First-principles data

| crystal | case | functional | remark | result |
|---|---|---|---|---|
| NH3 + Cl → NH2 + HCl reaction with all species adsorbed on Mo(321) | - | r²SCAN+rVV10//rev-vdW-DF2 | the same calculation in rev-vdW-DF2 missed its lab check; the barrier may be too low, as DFT didn't follow the whole path | activation energy relative to the separately adsorbed reactants 2.37 eV |
| the gas-phase reaction WCl5 + SiH3OSiOSiH3 → W(SiCl(OSiH3)2)Cl4 | second reactant: a molecular model of a twofold Si, which is a silylene; surface modeled: silica | PBE0-D3(BJ)//ωB97X-D3(BJ) | not checked against measurements; the new group bends back onto the metal, which a surface may not allow; strong spin-orbit coupling is left out; the bond is only partly broken in the product | heat of reaction ΔH at 298 K -195.6 kJ mol⁻¹ |